Simulation summary

At the DD-PBE0 on HSE06 geometries level, the (Si_Hf + V_O) complex in ferroelectric orthorhombic hafnium oxide (charge -3, spin 1/2, on the O site with 3 Hf at a mean 2.10 Å, about C1 symmetry, nucleus: O with 3 Hf at 2.04 to 2.10 Å, 2.89 Å from the atom with the most spin) (remark: the electron may be partly the host's own) shows a ¹⁷O Fermi contact term of -6.96 MHz, a ¹⁷O anisotropic HFCC A_aniso (A∥ = A_iso + 2A_aniso) of -3.84 MHz, an electric quadrupole interaction constant eQV_zz/h of O-17 of 1.90 MHz and a Voronoi spin population of the atom of 0.037 electrons.